Simulation summary

Calculations on TiBiFe2O6 in R3 with PBE (remark: not the ground state) yield an energy of formation of -1.65 eV per atom. Calculations on Na7Ni5AgO10 in Cm with PBE+U yield a volume of 13.6 Å³ per atom. With PET-MAD-S 1.6 (machine-learned potential), we obtain for HfScN2 in P4/nmm a lowest optical phonon at the zone centre (negative if imaginary) of 110.2 cm⁻¹. With vdW-DF-cx, we obtain for WMo3Te8 in Imm2 (remark: doubtful: it includes the strain energy of another functional's geometry) an energy of formation of -0.18 eV per atom. With PBEsol, we obtain for BaLuO2I in Cmcm an energy of formation of -2.82 eV per atom. Calculations on Li5TaO5 in C2/m ([100] axis strained uniaxially by -0.75%) with vdW-DF-cx yield a calculated smallest direct gap of 3.824 eV. With PBE, we obtain for Pb2ZrSnO6 in P4/mmm an elastic constant C33 of 270.3 GPa and an elastic constant C44 of 69.66 GPa. Calculations on HoFe4As12 in Im-3 with PBE yield a lattice constant a of 8.331 Å. Calculations on HfGeZrTiO8 in I-4 (+2.4% (001) biaxial strain) with r²SCAN yield a calculated band gap of 3.46 eV. With PBEsol, we obtain for Ir3AuAlB7 in Pm a mean distance from the Ir site to its 8 nearest neighbours of 2.233 Å. With LAK, we obtain for TiSiC2 in P63mc (remark: doubtful) a hole mass (harmonic mean over directions) of 1.748 m_e. With PET-OMat-S (machine-learned potential), we obtain for Al2AsP in P3m1 a volume of 22.2 Å³ per atom. With PBE, we obtain for In3ScAl2N6 in P31m ([11-20] axis strained uniaxially by -1.6%) a mean electron mass of 0.19 electron masses. With r²SCAN, we obtain for Ge4S3Se5 in C2 (+2% biaxial strain in the (001) plane, other dimensions held) a hole mass (harmonic mean over directions) of 1.686 m_e. With r²SCAN, we obtain for RhPt in R-3m (+0.8% (0001) biaxial strain) a volume of 14.7 Å³ per atom. Calculations on Ga2AlAs3 in Imm2 with LDA yield a volume of 22.5 Å³ per atom.